crystal  symmetry  system  functional  result
HfZrO4  Cmmm  +3% uniaxial strain along [001], other dimensions held  GGA-PBE  frequency of the lowest Γ-point optical mode (negative values denote imaginary frequencies) 92.44 cm⁻¹; one-third of the trace of the high-frequency dielectric tensor 4.926; n_∞ (orientational average) 2.220
BN  -  sheet  PBEsol+D3(BJ)  frequency of the lowest Γ-point optical mode (negative values denote imaginary frequencies) 771.9 cm⁻¹
Co2Fe4Mn  Fmm2  -  MEAM (force field)  frequency of the lowest Γ-point optical mode (negative values denote imaginary frequencies) 37.27 cm⁻¹
BaHf2O6Sr  P4/mmm  at 3 gigapascals  PET-OMat-S (machine-learned potential)  frequency of the lowest Γ-point optical mode (negative values denote imaginary frequencies) 53.72 cm⁻¹
ordered Ta0.5Nb0.5P  Imm2  +3% equibiaxial strain in (001), other strain components zero  rev-vdW-DF2  frequency of the lowest Γ-point optical mode (negative values denote imaginary frequencies) 141.4 cm⁻¹
Hg4CdSeTe4  R3m  -  Stillinger-Weber (force field)  frequency of the lowest Γ-point optical mode (negative values denote imaginary frequencies) 23.51 cm⁻¹
2H-GaP  -  uniaxial strain ε = -0.5% along [11-20]  SevenNet-0+D3(BJ) (machine-learned potential)  frequency of the lowest Γ-point optical mode (negative values denote imaginary frequencies) 79.01 cm⁻¹
CdHgSTe  P3m1  -  GGA-PBE  frequency of the lowest Γ-point optical mode (negative values denote imaginary frequencies) 21.27 cm⁻¹
wurtzite AlAs  P63mc  +3% equibiaxial strain in (0001), other strain components zero  GFN1-xTB (tight binding)  frequency of the lowest Γ-point optical mode (negative values denote imaginary frequencies) 48.09 cm⁻¹
AgLiSe  P4/mmm  -  GGA-PBE  frequency of the lowest Γ-point optical mode (negative values denote imaginary frequencies) -61.31 cm⁻¹
GaNO4  I-4  -  SevenNet-l3i5+D3(BJ) (machine-learned potential)  frequency of the lowest Γ-point optical mode (negative values denote imaginary frequencies) 160.0 cm⁻¹
3R graphite (C)  -  biaxial ε_∥ = +2%, (0001) plane  LDA  frequency of the lowest Γ-point optical mode (negative values denote imaginary frequencies) 881.4 cm⁻¹
O4TaV  P-4m2  -  CHGNet 0.3.0 (machine-learned potential)  frequency of the lowest Γ-point optical mode (negative values denote imaginary frequencies) -121.9 cm⁻¹
In4PAs2Sb  R3m  -  PET-OMat-S (machine-learned potential)  frequency of the lowest Γ-point optical mode (negative values denote imaginary frequencies) 28.84 cm⁻¹
BaCaO6Zr2  Amm2  -  MACE-MPA-0 (machine-learned potential)  frequency of the lowest Γ-point optical mode (negative values denote imaginary frequencies) -93.02 cm⁻¹
Mo2NbS8W  Pmm2  -  GFN1-xTB (tight binding)  frequency of the lowest Γ-point optical mode (negative values denote imaginary frequencies) 19.11 cm⁻¹